DFT results

An In atom (neighbours O at 2.00, 2.10, 2.12, 2.18 and 2.22 Å; nearest metal Ga at 3.06 Å; 2.76 Å from the defect) at interstitial H (charge +1; as a hydroxyl; nearest metals Zn at 2.5 Å, In at 2.8 Å, In at 2.8 Å, Ga at 3.0 Å and In at 3.1 Å) in a-InGaZnO$_4$ model prepared by cooling at 270 K/ps was studied in r²SCAN ΔSCF (remark: not checked against measurements; a learned potential made the glass; without the cell's charged background, about 0.2 eV higher per unit of positive charge), where its In 3d BE shift vs. mean In BE of the defect-free film equals 0.28 eV.